C16H14Cl2N2 (P-1) was studied in r2SCAN + SOC, where its valence spin splitting equals 0.00 meV, its valence spin splitting coefficient α equals 0.00 eV Å, its conduction spin splitting equals 0.00 meV and its conduction spin splitting coefficient α equals 0.00 eV Å.
Within r2SCAN+rVV10 shifted to the HSE06 gap, Fr<sub>5</sub>HCl<sub>4</sub> (Immm) is found to have a refractive index at long wavelengths of 1.65, an electronic permittivity of 2.71, a refractive index at 589 nm of 1.67, a birefringence at long wavelengths of 0.005, a birefringence at 589 nm of 0.008 and a Abbe number of 32.